Simulation summary

Compound; Space group; System; Functional; Remark; Hole effective mass (harmonic mean over directions) [m0]
KLaHfPbO₆; #216; -; DFT (r2SCAN); doubtful; 1.395
calomel (mercurous chloride); -; +2% biaxial strain in the (100) plane, other dimensions held; r²SCAN+D3(BJ); doubtful; 1.380
Sn₂GeSi₃N₈; #6; -1% biaxial strain in the (001) plane; DFT (PBEsol); doubtful; 3.685
CuAlCl4; P2/m; -; DFT (r2SCAN); doubtful; 4.955
SrFe₂HfO₆; #146; +1% biaxial strain in the (0001) plane; optB88-vdW; doubtful; 2.952
Hf3ZrO8; P-42m; -; DFT-LDA; doubtful; 1.239
HfSn3O8; C222; on the lattice of HfTi3O8; r²SCAN+D3(BJ)-ATM; -; 2.107
aluminum chloride; #148; -; r²SCAN+rVV10; doubtful; 2.115